crystal; space group; method; result
Ag2PuO4; Cmmm; r2SCAN+U; "Pu spin moment magnitude (with SOC) 1.52 μ_B; net spin moment with SOC 1.85 μB per formula unit"
CoPt3Ge4; Pm; r2SCAN meta-GGA; Co spin moment magnitude (with SOC) 0.97 μ_B
CsGdTe4; P4/nbm; r2SCAN+rVV10; Gd spin moment magnitude (with SOC) 7.04 μ_B
α-KGdW2O8; -; r2SCAN meta-GGA; Gd spin moment magnitude (with SOC) 6.84 μ_B
BaAuF6; C2/m; r2SCAN meta-GGA; Au spin moment magnitude (with SOC) 0.37 μ_B
W2Fe21P6; Fm-3m; r2SCAN meta-GGA; "W spin moment magnitude (with SOC) 0.44 μ_B; net spin moment with SOC 37.55 μB per formula unit"
Fe2Ti3W(PO4)6; P1; r2SCAN+U; "Fe spin moment magnitude (with SOC) 3.52 μ_B; W spin moment magnitude (with SOC) 1.41 μ_B; net spin moment with SOC 4.04 μB per formula unit"
Li2TiOsO6; R3; r2SCAN meta-GGA; Os spin moment magnitude (with SOC) 0.69 μ_B
K4PaNp3O12; R-3; r2SCAN+U; "Np spin moment magnitude (with SOC) 1.63 μ_B; net spin moment with SOC 5.63 μB per formula unit"
CrRh12Pt3; P4/mmm; r2SCAN meta-GGA; "Cr spin moment magnitude (with SOC) 2.57 μ_B; net spin moment with SOC 0.47 μB per formula unit"
Am(IO3)3; P2_1/c; r2SCAN meta-GGA; "Am spin moment magnitude (with SOC) 5.22 μ_B; net spin moment with SOC 5.82 μB per formula unit"
LaAl4Cm3O12; R32; r2SCAN meta-GGA; "size of the spin moment μ_S per curium atom with spin-orbit interaction included 6.28 μ_B; net spin moment with SOC 6.83 μB per formula unit"